At the r2SCAN+rVV10 level, the (100) surface of Ba5BeB2N6 in P4/mmm (remark: may be polar) shows an E_surf of 1.43 J m⁻². According to r2SCAN meta-GGA, a (011)-oriented Ta2CdHgO7 surface in Imma has an E_surf of 1.23 J m⁻². At the r2SCAN+rVV10 level, a (111)-oriented GaBe2CuTe4 surface in I-42m (remark: may be polar) shows an E_surf of 0.68 J m⁻². At the r2SCAN meta-GGA level, the (001) surface of Sm2RhSi in Amm2 shows an E_surf of 0.86 J m⁻². According to r2SCAN meta-GGA, a (001)-oriented Sc2BaTe4 surface in Pnma has an E_surf of 0.54 J m⁻². At the r2SCAN+rVV10 level, a (11-20)-oriented GeSi5C6 surface in P31m shows an E_surf of 2.75 J m⁻². At the r2SCAN meta-GGA level, a (112)-oriented ZnMgF4 surface in Cmcm shows an E_surf of 0.34 J m⁻². According to r2SCAN meta-GGA, a (100)-oriented SnZnLi2Se2S2 surface in P2_1 has an E_surf of 0.27 J m⁻². At the r2SCAN+rVV10 level, a (010)-oriented Ga3AsSe3 surface in Cm shows an E_surf of 0.59 J m⁻². At the r2SCAN+rVV10 level, a (102)-oriented SnCuKTe2 surface in Pnma (remark: may be polar) shows an E_surf of 0.26 J m⁻². According to r2SCAN meta-GGA, a (20-3)-oriented Sc3C2 surface in C2/m has an E_surf of 1.33 J m⁻². At the r2SCAN+rVV10 level, a (01-13)-oriented Sn3MgCa2Te6 surface in P-3m1 shows an E_surf of 0.43 J m⁻². According to r2SCAN meta-GGA, the (110) face of vanadium antimonate (VSbO4) in C2/c (remark: perhaps lowered by a distortion) has an E_surf of 0.18 J m⁻². According to r2SCAN meta-GGA, a (10-11)-oriented GaPt2Er surface in P6_3/mmc has an E_surf of 1.53 J m⁻². According to r2SCAN meta-GGA, a (100)-oriented Nb2Sc6C7 surface in Fm-3m has an E_surf of 1.45 J m⁻². According to r2SCAN meta-GGA, a (010)-oriented Mg2SrBa5Si4O16 surface in C2 has an E_surf of 1.00 J m⁻².